DFT results

Q: What does r2SCAN give for the YbTa2O6 (201) surface in Pnma?
A: The surface energy is 1.11 J m⁻².

Q: What does r2SCAN give for the Cs3WMoN5 (10-11) surface in R3c (remark: may be polar)?
A: The surface energy is 0.72 J m⁻².

Q: What does r2SCAN give for the AgInS2 (331) surface in Fd-3m (remark: may be polar)?
A: The surface energy is 0.59 J m⁻².

Task: estimate the r2SCAN result for the Ca2Zr3C2O3 (10-17) surface in R-3m.
Answer: surface energy 1.50 J m⁻²

Task: estimate the r2SCAN result for the rutile-type IrO2 (210) surface.
Answer: surface energy 2.12 J m⁻²

Task: estimate the LDA result for the (411) surface of Mg5In2Ga in I4/mcm.
Answer: surface energy 0.72 J m⁻²

Task: estimate the r2SCAN result for the ErScZr2Ru4 (102) surface in P4/mmm.
Answer: surface energy 2.34 J m⁻²

Task: estimate the r2SCAN+rVV10 result for the (211) surface of CoAsTe in P213 (no spin) (remark: may be polar).
Answer: surface energy 1.29 J m⁻²

Task: estimate the r2SCAN result for the Gd2Fe3Ni7 (013) surface in C2/m.
Answer: surface energy 1.98 J m⁻²

Q: What does r2SCAN give for the (210) surface of Ba3Sc2Ir2O12 in Pn-3m?
A: The surface energy is 1.27 J m⁻².

Task: estimate the r2SCAN+rVV10 result for the Cs2S2O6 (10-10) surface in P63mc.
Answer: surface energy 0.29 J m⁻²

Q: What does PBEsol give for the (100) surface of Sn2GeTa4O13 in P1?
A: The surface energy is 0.85 J m⁻².

Task: estimate the r2SCAN+rVV10 result for the cubic AlSb (331) surface (remark: may be polar).
Answer: surface energy 0.98 J m⁻²

Task: estimate the r2SCAN result for the Sr2Si5N8 (010) surface in Cc.
Answer: surface energy 1.77 J m⁻²

Q: What does r2SCAN give for the Nd3MoCr2B12 (22-3) surface in C2/m?
A: The surface energy is 2.34 J m⁻².

Task: estimate the r2SCAN result for the YB4 (221) surface in P4/mbm (alternative termination).
Answer: surface energy 2.06 J m⁻²